Simulation summary

HSE06 run on a Si dangling bond (backed by three Si) near the interface of SiO2 on Si(001) (model 3), 0.8 Å into the Si from interface 2, total charge 0, reaction: Si• + H2 → Si-H + H (remark: one path at one site in one model; this method missed its lab check) finished: initial-state energy, EIS, with the lone neutral dangling bond and H2 in the gas phase as the energy zero = 0.30 eV, transition-state energy relative to the isolated neutral dangling bond and gas-phase H2 = 1.38 eV, total-energy change from separated reactants to separated products = 1.17 eV
r²SCAN+rVV10 run on Ga3≡As• dangling bond near the HfO2/GaAs(110) interface, 1.2 Å into the GaAs from interface 2, the lower (110) face of GaAs against HfO2, total charge 0, reaction: As• + H2 → As-H + H (remark: one path at one site in one model; the released atom ends up bonded, not free; not checked against measurements) finished: initial-state energy, EIS, with the lone neutral dangling bond and H2 in the gas phase as the energy zero = 0.28 eV, transition-state energy relative to the isolated neutral dangling bond and gas-phase H2 = 1.03 eV, final-state energy relative to the isolated neutral dangling bond and gas-phase H2 = 0.26 eV, total-energy change from separated reactants to separated products = 1.64 eV
RPBE run on near-interface Ge dangling bond with three Ge back-bonds at GeO2/Ge(001) in model 2, 2.3 Å into the Ge from interface 1, total charge 0, reaction: Ge• + H2 → Ge-H + H (remark: one path at one site in one model; the released atom ends up bonded, not free; not checked against measurements) finished: initial-state energy, EIS, with the lone neutral dangling bond and H2 in the gas phase as the energy zero = 0.40 eV, transition-state energy relative to the isolated neutral dangling bond and gas-phase H2 = 1.44 eV, total-energy change from separated reactants to separated products = 1.69 eV
HISS run on Si2=N• dangling bond near the Si3N4/polar Al0.25Ga0.75N interfaces, 3.3 Å into the amorphous Si3N4 from interface 1, the metal face, (0001), of Al0.25Ga0.75N against Si3N4, total charge 0, reaction: N• + H2 → N-H + H (remark: one path at one site in one model; not checked against measurements) finished: initial-state energy, EIS, with the lone neutral dangling bond and H2 in the gas phase as the energy zero = 0.44 eV, transition-state energy relative to the isolated neutral dangling bond and gas-phase H2 = 0.80 eV, final-state energy relative to the isolated neutral dangling bond and gas-phase H2 = -0.17 eV, total-energy change from separated reactants to separated products = -0.34 eV